crystal; symmetry; case; method; result
Sr4HgSi; Pmn21; -; r2SCAN; magnetic moment 0.00 μB/atom
NaLa2BiSe2; P-3m1; -; rev-vdW-DF2; "density 6.00 g/cm³; energy above competing phases 20 meV/atom"
GeO2; C2/c; temperature: 300; Boltzmann equation in r²SCAN; mean width of the phonons, as a share of their frequency, in r2SCAN at 300 K 8.8 %
ordered Mg0.5Zn0.5Sb; Pca2_1; temperature: 600, bands: hse06, carriers: holes, doping: 19; perturbation theory (r²SCAN); electronic permittivity, as AMSET was given it 17.6
V6IrSi; F4132; -; r2SCAN; magnetic moment 0.00 μB/atom
MgNiO6Pr2; R-3; element: Ni; PBEsol, harmonic; "lowest optical phonon at Γ (negative if imaginary) by PBEsol 78 cm⁻¹; highest phonon at Γ without the LO shift by PBEsol 692 cm⁻¹; lowest phonon among the waves that double the cell (negative if imaginary) by PBEsol 73 cm⁻¹; most imaginary phonon (negative, or 0 if there is none) by PBEsol 0 cm⁻¹; top of the phonon spectrum by PBEsol 708 cm⁻¹; mean phonon frequency by PBEsol 349 cm⁻¹"
cubic Laves phase Fe2Gd; -; -; PBEsol; "phonon-limited resistivity at 300 K along the best direction 29.11 μΩ cm; mean spin polarisation of a current that phonons alone scatter -6 %; size of the mean spin polarisation of a current that phonons alone scatter 6 %; largest spin polarisation along any direction of a current that phonons alone scatter 6 %"
O2Si3Y; P-3m1; -; r2SCAN; formation energy -1.95 eV/atom
pseudobrookite Fe2O5Ti; -; -; r²SCAN+U; "shear modulus 73 GPa; Young's modulus 193 GPa"
ordered SrZr0.5Ti0.5B2O6; P-1; gap: HSE06, wavelength: 589, thickness: 500; an independent-particle absorption spectrum (r²SCAN, shifted to HSE06's gap); "calculated height of the onset of absorption above the band gap 0.06 eV; refractive index at 589 nm 1.84; birefringence at 589 nm 0.100"
F2O; Aea2; -; r²SCAN0; magnetic moment 0.00 μB/atom
MgSc3Tc16Zr4; P3m1; -; r2SCAN; "density 8.61 g/cm³; energy above competing phases 6 meV/atom; cohesive energy 6.00 eV/atom; states at Fermi level 1.03 per eV per atom"